Calculated properties

With MACE-MPA-0 (machine-learned potential), we obtain for Pb6Sn4SeS3Te6 (space group C2, #5) a highest zone-centre vibration of the computed cell of 192.5 cm⁻¹.
With HSE06@PBE, we obtain for the (11-20) surface of PbSnSeTe (space group R3m) (4.5 Å film) a calculated band gap of 1.58 eV.